Simulation summary

At the r²SCAN level, Ba₂SrRuO₆ [No. 148] (remark: not the ground state) shows a lattice parameter a of 6.092 Å and a c-axis length of 14.51 Å.

According to GGA-PBEsol, Co₄ZnAl₅ [No. 123] has an average volume per atom of 11.9 Å³/atom.

According to r²SCAN, the (100) surface of Rh3Ni [I4/mmm] (3.7 Å film) (remark: doubtful) has a work function of 4.70 eV.

At the HSE level, HfTaNbC₃ [No. 156] shows a N(E) within ~0.4 eV of E_F of 0.327 states/eV per atom.

According to r2SCAN+D3(BJ)-ATM, Mg₄Zn₃O₇ [No. 44] has a ΔH_f of -2.40 eV atom⁻¹.

According to LDA, La₃InGe [No. 69] has an average volume per atom of 28.4 Å³/atom.

At the AM05 level, As substituting for Si (site 2 of 3) in Sr2Pd3ZnSi4 [P-4m2] (25% As) shows a N(E) within ~0.4 eV of E_F of 0.430 states/eV per atom.

According to HSE, a neutral Mn vacancy in Rb2MnCl5Br [I4mm] (36-atom cell) has a calculated largest E_g near the Fermi energy of 1.002 eV, a calculated gap between the highest occupied and lowest unoccupied levels of 1.002 eV, a net μ_spin per cell of 9 μ_B and a maximum site-projected spin moment of 3.390 μ_B.

At the HSE level, the CaInClBr₂(110) surface [No. 63] (12.2 Å slab) shows a mean NN distance of 2.833 Å, a film thickness t from the outermost nuclear positions of 11.09 Å and a minimum distance between any two atoms of 2.717 Å.

According to r2SCAN+D3(BJ)-ATM, a neutral Hg vacancy (V_Hg) in RbHg₂F₅ [No. 71] (32-atom cell, chemical potentials of the pure elements) has a defect formation energy of 4.95 eV.

At the TASK level, Lu substituting for Nb in Cu3Nb2O8 [P-1] (1 in 4) (remark: not the ground state) shows a net μ_spin per cell of 3.992 μ_B and a maximum site-projected spin moment of 0.667 μ_B.

At the r²SCAN level, HfSn₃S₈ [No. 166] shows an average volume per atom of 23.6 Å³/atom.

According to SevenNet-l3i5 (machine-learned potential), RbClF [I4/mmm] has a ΔH_f of -1.85 eV atom⁻¹.

According to r2SCAN+D3(BJ)-ATM+SOC, the FrCuAs(010) surface [No. 12] (4.1 Å slab) has a N(E) within ~0.2 eV of E_F of 1.155 states/eV per atom.

At the r²SCAN level, the Gd₂SCl₄(001) surface [No. 15] (6.8 Å slab) shows a specific surface energy of 0.62 J m-2.

At the SCAN+rVV10 level, MgCu₂SiSSe₃ [No. 8] shows an electron effective mass m* of 0.18 m₀.